DFT results

clean ruthenium (0001) surface, reaction C6H13S* + H2O → HexSH + OH* at a full inhibitor layer of hexanethiol (bound by HexSH → C6H13S* + ½ H2; 5.7 per nm²), 1.57 nm² of surface per supercell by r²SCAN+rVV10 => dTS(H–S) of the bond formed in the reaction 1.53 Å, O–H separation at the saddle point for the bond that breaks 1.32 Å, S-Ru interatomic distance at the TS geometry (min. of 3 bonds broken in the reaction) 2.40 Å, longest sulfur–ruthenium distance in the transition state among the 3 such bonds broken in the reaction 3.33 Å, minimum possible magnitude of the transition state's imaginary frequency 740 cm-1, zero-point correction to the TS energy referenced to the separated reactants -0.07 eV
Si–O bond rupture in Si(OH)3-OH on reaction with HCl in aqueous medium, 3 additional explicit water molecules, 1 M preassociated etchant, direct pathway without an adduct, not the lowest pathway found by LC-ωPBE-D3(BJ)/SMD//B3LYP-D4 (remark: this method missed its lab check) => overall free-energy barrier ΔG‡ (25 °C, largest climb from the reactants or any earlier minimum) 75.6 kJ mol⁻¹